DFT results

At the a test of r2SCAN+rVV10's magnetic order (no splitting calculated) level, Rb3TiCl4F2 (space group I4/mmm) shows an average altermagnetic spin splitting (HSE06) of 0.000 eV.
According to r2SCAN+U, LiFeF5 (space group C2/c) has a transport spin polarization for the optimal current direction of 0.0 %, a largest altermagnetic splitting between spin-up and spin-down bands of 0.00 eV, a mean altermagnetic band splitting of 0.000 eV and a stabilization energy of the best altermagnetic state over the best non-altermagnetic state of -0.3 meV per magnetic atom.